r2SCAN shifted to the HSE06 gap gives CsKTeF$_6$ (space group P3) a long-wavelength index of refraction of 1.53, an electronic contribution to the dielectric constant of 2.33, a refractive index at 589 nm of 1.54, a long-wavelength Δn of 0.069, an optical anisotropy Δn (589 nm) of 0.075 and a ν$_d$ of 45.
DFT-HSE06 gives Rb4PtO4 (space group C2/m) a largest sphere-integrated Pt moment magnitude of 0.71 Bohr magnetons and a largest sphere-integrated O moment magnitude of 0.35 Bohr magnetons.
DFT-r2SCAN gives LaNi$_8$Si$_3$ (space group C2/c) an electric field gradient (EFG) V$_{zz}$ at lanthanum nuclei of 2.50 ×10²¹ V/m², an asymmetry parameter η of the La EFG tensor of 0.07, a magnitude of the La quadrupole coupling constant of 12.4 MHz and a highest pure quadrupole resonance frequency of lanthanum of 2.66 MHz.
DFT-r2SCAN predicts that ordered In$_{0.25}$Al$_{0.75}$BO$_3$ (space group R32) has an electron DOS mass m$_{de}$ of 0.58 m0, a conduction band effective density of states N$_c$ at 300 K of 1.1e+19 per cm³, an E$_{CB2}$ − E$_{CB1}$ of 4.19 eV, a hole effective mass of 11 m0, a m$_h$* (DOS) of 26 m0 and an effective valence band density of states (300 K) of 3.4e+21 per cm³.
DFT-r2SCAN predicts that BaMn$_2$Ge$_2$ (space group I4/mmm) has a stiffness coefficient c$_{11}$ of 131 GPa, a stiffness coefficient c$_{12}$ of 15.9 GPa, a stiffness coefficient c$_{13}$ of 34.2 GPa, a stiffness coefficient c$_{33}$ of 89.3 GPa, a stiffness coefficient c$_{44}$ of 54.4 GPa and a stiffness coefficient c$_{66}$ of 40.1 GPa.
r2SCAN+rVV10 gives BaN$_2$Br$_2$ (space group P$\bar{3}$m1) an electron DOS mass m$_{de}$ of 4.6 m0, a conduction band effective density of states N$_c$ at 300 K of 2.5e+20 per cm³, an E$_{CB2}$ − E$_{CB1}$ of 0.00 eV, a hole effective mass of 8.8 m0, a m$_h$* (DOS) of 12 m0 and an effective valence band density of states (300 K) of 1.1e+21 per cm³.
r2SCAN with spin–orbit coupling predicts that Ag$_2$VF$_7$ (space group C2/c) has a SOC-induced valence-band spin splitting of 0.00 meV, a linear-in-k valence-band spin-splitting parameter of 0.00 eV Å, a SOC-induced conduction-band spin splitting of 0.00 meV and a spin-splitting parameter α of the conduction band of 0.00 eV Å.
DFT-HSE06 predicts that Rb4La3CeO8 (space group R-3m) has a largest sphere-integrated Ce moment magnitude of 0.94 Bohr magnetons.